Calculated properties

Within r2SCAN, CoMnCr4S8 (F-43m) is found to have a n(S 3p) per atom summed over filled states of 4.8 and a centroid of the occupied S 3p PDOS (E_VBM = 0) of -3.22 eV.
NbPd2Pt (Pmmn, No. 59) was studied in r2SCAN, where its electronic DOS at the Fermi energy equals 0.54 per eV per atom.
Ba3Lu2O5Te (P4/mmm) was studied in r²SCAN shifted to the HSE06 gap, where its photon energy at which the direct absorption coefficient reaches 1 μm⁻¹ equals 3.49 eV, its theoretical E_onset − Eg equals 0.48 eV, its photon energy at which the direct absorption coefficient reaches 10 μm⁻¹ equals 4.41 eV, its direct absorption coefficient at 589 nm equals 0.00 per μm and its ideal PCE at 0.5 μm absorber thickness (direct transitions only) equals 2.0 %.
Within r2SCAN, Hf2Zn3In3 (Pmmm) is found to have an average imaginary part of the interband relative permittivity (800–2500 nm) of 11.
CaCe(BO3)2 (R-3, No. 148) was studied in r2SCAN, where its energy above hull (E_hull) equals 55 meV per atom, its cohesive energy Ec equals 6.66 eV/atom and its ρ equals 4.01 g/cm³.
Li3PaI7 (Cm, No. 8) was studied in r²SCAN+rVV10, where its avg. Bader charge (Li) equals 0.90 e, its avg. Bader charge (Pa) equals 2.12 e and its avg. Bader charge (I) equals -0.69 e.
C2H8Co3O10S2 (P21/c, No. 14) was studied in r²SCAN+rVV10, where its VB1–VB2 splitting in the spin channel of the VBM equals 0.16 eV.
Within r2SCAN, ZrCu9 (C2/m) is found to have an E_f of 0.0 eV/atom.
Within r²SCAN+rVV10, C20H24CoN14O4 (P-1, No. 2) is found to have a bulk-to-shear modulus ratio of 2.87, a speed of longitudinal sound waves of 4.00 km s⁻¹, a transverse acoustic velocity of 1.95 km s⁻¹, a vm of 2.19 km s⁻¹, a T_Debye of 310 K and a minimum lattice thermal conductivity of 0.99 W m⁻¹ K⁻¹.
Within r2SCAN, VRu5Ga4 (P4/mmm) is found to have an avg. Bader charge (V) of 1.22 e, an avg. Bader charge (Ru) of -0.67 e and an avg. Bader charge (Ga) of 0.54 e.
Cu2FeO4 (Pm, No. 6) was studied in r²SCAN+U, where its volume per atom equals 10 Å3/atom.
C14H20ClN (P21, No. 4) was studied in r²SCAN+rVV10, where its n(C 2p) per atom summed over filled states equals 2.9, its centroid of the occupied C 2p PDOS (E_VBM = 0) equals -4.50 eV, its n(H 1s) per atom summed over filled states equals 0.7, its centroid of the occupied H 1s PDOS (E_VBM = 0) equals -5.08 eV, its n(N 2p) per atom summed over filled states equals 3.3 and its centroid of the occupied N 2p PDOS (E_VBM = 0) equals -6.90 eV.
Within r²SCAN+rVV10 shifted to the HSE06 gap, ZnHSe (C2/m) is found to have a photon energy at which the direct absorption coefficient reaches 1 μm⁻¹ of 3.50 eV, a theoretical E_onset − Eg of 0.47 eV, a photon energy at which the direct absorption coefficient reaches 10 μm⁻¹ of 3.73 eV, a direct absorption coefficient at 589 nm of 0.00 per μm and an ideal PCE at 0.5 μm absorber thickness (direct transitions only) of 1.3 %.
ordered Sr2.5Ca0.5As2 (Immm, No. 71) was studied in r²SCAN+rVV10, where its ε2^inter(0.5 eV) equals 0.61, its ε2^inter(0.75 eV) equals 0.66, its ε2^inter(1 eV) equals 0.73, its ε2^inter(1.25 eV) equals 1.1, its ε2^inter(1.5 eV) equals 2.0 and its ε2^inter(2 eV) equals 2.7.
Within r2SCAN, Li2Sr3 (P42/mnm) is found to have a real relative permittivity (n² − k²) at 633 nm of -8.5 and an imaginary dielectric function ε2(633 nm) of 2.6.
Within r2SCAN, Sc6SiTe2 (Pnma, No. 62) is found to have a nearest-neighbour Sc–Si distance of 2.74 Å and a nearest-neighbour Sc–Te distance of 2.87 Å.
Within r2SCAN, Mg6Rh5In (Immm, No. 71) is found to have a n(Rh 4d) per atom summed over filled states of 8.9, a barycentre of the filled part of the Rh 4d band referenced to the Fermi energy of -1.95 eV, a n(In 5s) per atom summed over filled states of 1.4, a barycentre of the filled part of the In 5s band referenced to the Fermi energy of -6.44 eV, a n(In 5p) per atom summed over filled states of 2.9 and a barycentre of the filled part of the In 5p band referenced to the Fermi energy of -3.14 eV.
Na2TlNpBr8 (P2/m) was studied in r²SCAN+rVV10, where its theoretical Eg (with SOC) equals 0.00 eV.
Within r²SCAN+U+rVV10, CdFe2I8 (C2/m, No. 12) is found to have a largest sphere-integrated spin magnetic moment of 3.80 Bohr magnetons.
PdSn3 (Cmcm, No. 63) was studied in r2SCAN, where its resistivity–mean free path product along the worst axis equals 12.1 ×10⁻¹⁶ Ω m².
Within r2SCAN, K3Ca2OsO6 (C2/m) is found to have a net magnetic moment μ of 0.0 μB per atom.
Within r²SCAN+rVV10, GeAs4Te7 (P-3m1, No. 164) is found to have an avg. Bader charge (Ge) of 0.41 e, an avg. Bader charge (As) of 0.19 e and an avg. Bader charge (Te) of -0.17 e.
Hf2NbRu5B2 (P4/mbm, No. 127) was studied in r2SCAN, where its K0 equals 266 GPa.
Within r2SCAN, ScAsO4 (Cmcm, No. 63) is found to have an E_f of -2.4 eV/atom.
NaY3Te4 (Cmmm, No. 65) was studied in r²SCAN+rVV10, where its density of states at the Fermi level with spin-orbit coupling equals 0.38 per eV per atom.
Within HSE06, Ba4LuPt3O12 (C2/m, No. 12) is found to have a theoretical E_gap of 0.0 eV.
TiNbGaAl (Pmmm, No. 47) was studied in r2SCAN, where its spectral width of the hyperbolic regime equals 0.00 eV and its average imaginary part of the interband relative permittivity (800–2500 nm) equals 35.
Within r2SCAN, Ba3Pd8Au (R3m, No. 160) is found to have a real relative permittivity (n² − k²) at 633 nm of 6.6 and an imaginary dielectric function ε2(633 nm) of 18.
MgTiPtZn (F-43m) was studied in r2SCAN, where its intraband plasma frequency equals 2.63 eV, its Fermi-surface rms average of vF equals 2.65 ×10⁵ m/s and its resistivity–mean free path product (ρλ) equals 23.1 ×10⁻¹⁶ Ω m².
Sr2Pd6InSb (C2/m, No. 12) was studied in r2SCAN, where its nearest-neighbour Pd–Sb distance equals 2.61 Å, its nearest-neighbour Pd–In distance equals 2.66 Å and its nearest-neighbour Sr–Pd distance equals 3.28 Å.
Within HSE06, Fr3Mn2Br8 (R-3m, No. 166) is found to have a largest unsigned sphere-projected magnetic moment among manganese sites of 4.25 Bohr magnetons.
Within r2SCAN, FeMo3S4 (P-1, No. 2) is found to have a Vzz at the Fe nucleus of -9.25 ×10²¹ V/m² and a (Vxx − Vyy)/Vzz at the Fe site of 0.47.